DFT results

the study of doping limits (r2SCAN+rVV10, against HSE06's band edges) run on cesium scandium telluride CsScTe₂ in R3̄m finished: p-type doping limit above the VBM = -0.75 eV, n-type pinning energy below the CBM = -0.46 eV
the study of doping limits (r2SCAN, against HSE06's band edges) run on Zn₂GaSe₃Cl in P1 finished: p-type doping limit above the VBM = 0.84 eV, n-type pinning energy below the CBM = 0.96 eV, doping limit (lesser of n-type and p-type) = 0.84 eV
the study of doping limits (r2SCAN, against HSE06's band edges) run on wurtzite copper(I) hydride finished: p-type doping limit above the VBM = -0.76 eV, n-type pinning energy below the CBM = 0.74 eV
the study of doping limits (r2SCAN+rVV10, against HSE06's band edges) run on ordered Ba₀.₅Sr₀.₅Te in R3̄m finished: p-type doping limit above the VBM = -0.69 eV, n-type pinning energy below the CBM = -1.47 eV, max(n-type doping limit below CBM, p-type doping limit above VBM) = -0.69 eV
the study of doping limits (r2SCAN, against HSE06's band edges) run on magnesium gold protactinium oxide Mg₂Au₃PaO₆ in P6₃22 finished: p-type doping limit above the VBM = -1.17 eV, n-type pinning energy below the CBM = 1.97 eV
the study of doping limits (r2SCAN+rVV10, against HSE06's band edges) run on luzonite Ga₀.₇₅Al₀.₂₅As in P4̄3m finished: p-type doping limit above the VBM = -0.62 eV, n-type pinning energy below the CBM = -0.16 eV
the study of doping limits (r2SCAN, against HSE06's band edges) run on barium dihydride (BaH₂) in Pnma finished: p-type doping limit above the VBM = 2.24 eV, n-type pinning energy below the CBM = -0.27 eV, max(n-type doping limit below CBM, p-type doping limit above VBM) = 2.24 eV
the study of doping limits (r2SCAN, against HSE06's band edges) run on NaBa3TaO6 in R-3c finished: p-type doping limit above the VBM = 0.81 eV, n-type pinning energy below the CBM = 0.14 eV
the study of doping limits (r2SCAN, against HSE06's band edges) run on HgSb₂O₆ in P3̄1m finished: p-type doping limit above the VBM = 2.02 eV, n-type pinning energy below the CBM = -1.20 eV
the study of doping limits (r2SCAN+rVV10, against HSE06's band edges) run on La₃O₄I in P4/mmm finished: p-type doping limit above the VBM = 1.02 eV, n-type pinning energy below the CBM = -0.91 eV
the study of doping limits (r2SCAN, against HSE06's band edges) run on copper niobium oxide CuNbO₃ in C2/m finished: p-type doping limit above the VBM = 0.46 eV, n-type pinning energy below the CBM = 0.80 eV
the study of doping limits (r2SCAN+rVV10, against HSE06's band edges) run on Cs₂SnBr₂Cl₄ in I4/mmm finished: p-type doping limit above the VBM = 0.31 eV, n-type pinning energy below the CBM = -0.64 eV
the study of doping limits (r2SCAN, against HSE06's band edges) run on SrSiAs₂ in I4̄2d finished: p-type doping limit above the VBM = -0.82 eV
the study of doping limits (r2SCAN+rVV10, against HSE06's band edges) run on LiBaSb in Pnma finished: p-type doping limit above the VBM = -0.81 eV, n-type pinning energy below the CBM = -0.51 eV
the study of doping limits (r2SCAN+rVV10, against HSE06's band edges) run on barium lutetium scandium telluride BaLuScTe₄ in Pnma finished: p-type doping limit above the VBM = -0.65 eV, n-type pinning energy below the CBM = -0.55 eV
the study of doping limits (r2SCAN, against HSE06's band edges) run on NaCl-type barium monoxide finished: p-type doping limit above the VBM = 0.26 eV, n-type pinning energy below the CBM = -0.85 eV
the study of doping limits (r2SCAN, against HSE06's band edges) run on rock-salt barium monoselenide finished: p-type doping limit above the VBM = -0.38 eV, n-type pinning energy below the CBM = -1.57 eV
the study of doping limits (r2SCAN+rVV10, against HSE06's band edges) run on barium indium telluride BaIn₂Te₄ in Cccm finished: p-type doping limit above the VBM = 0.33 eV, n-type pinning energy below the CBM = -0.40 eV
the study of doping limits (r2SCAN+rVV10, against HSE06's band edges) run on barium indium aluminum telluride BaInAlTe₄ in P4/nbm finished: p-type doping limit above the VBM = 0.18 eV, n-type pinning energy below the CBM = -0.21 eV
the study of doping limits (r2SCAN, against HSE06's band edges) run on calcium aluminum nitride Ca₃AlN₃ in Pnma finished: p-type doping limit above the VBM = 0.54 eV, n-type pinning energy below the CBM = 0.80 eV
the study of doping limits (r2SCAN+rVV10, against HSE06's band edges) run on Ga3AlSbAs3 in P63mc finished: p-type doping limit above the VBM = -0.88 eV, n-type pinning energy below the CBM = -0.03 eV
the study of doping limits (r2SCAN+rVV10, against HSE06's band edges) run on gamma-tin(IV) nitride finished: p-type doping limit above the VBM = 0.44 eV, n-type pinning energy below the CBM = -1.95 eV
the study of doping limits (r2SCAN+rVV10, against HSE06's band edges) run on BaMgSbF in P4/nmm finished: p-type doping limit above the VBM = 0.01 eV, n-type pinning energy below the CBM = -0.25 eV
the study of doping limits (r2SCAN, against HSE06's band edges) run on strontium chromium nitride Sr₃CrN₄ in Pbca finished: p-type doping limit above the VBM = 0.73 eV, n-type pinning energy below the CBM = -0.73 eV, max(n-type doping limit below CBM, p-type doping limit above VBM) = 0.73 eV
the study of doping limits (r2SCAN+rVV10, against HSE06's band edges) run on wurtzite beryllium telluride in P6₃mc finished: p-type doping limit above the VBM = -1.07 eV, n-type pinning energy below the CBM = 0.99 eV
the study of doping limits (r2SCAN, against HSE06's band edges) run on sulvanite-type copper tantalum selenide finished: p-type doping limit above the VBM = -0.52 eV, n-type pinning energy below the CBM = 0.72 eV
the study of doping limits (r2SCAN+rVV10, against HSE06's band edges) run on cesium calcium tin chloride Cs₂CaSnCl₆ in Fm3̄m finished: p-type doping limit above the VBM = 1.07 eV
the study of doping limits (r2SCAN+rVV10, against HSE06's band edges) run on Ag2BrCl in R-3m finished: p-type doping limit above the VBM = 0.22 eV, n-type pinning energy below the CBM = 0.83 eV, doping limit (lesser of n-type and p-type) = 0.22 eV
the study of doping limits (r2SCAN, against HSE06's band edges) run on copper zirconium chloride Cu₂ZrCl₆ in C2 finished: p-type doping limit above the VBM = 0.82 eV, n-type pinning energy below the CBM = 1.75 eV
the study of doping limits (r2SCAN, against HSE06's band edges) run on CuBSeS in Pna2₁ finished: p-type doping limit above the VBM = -0.80 eV, n-type pinning energy below the CBM = 2.13 eV
the study of doping limits (r2SCAN, against HSE06's band edges) run on barium cerium oxide Ba₂CeO₄ in Pbam finished: p-type doping limit above the VBM = 1.03 eV, n-type pinning energy below the CBM = -0.29 eV
the study of doping limits (r2SCAN, against HSE06's band edges) run on calcium thorium nitride CaThN₂ in I4₁/amd finished: p-type doping limit above the VBM = 0.88 eV, n-type pinning energy below the CBM = -0.62 eV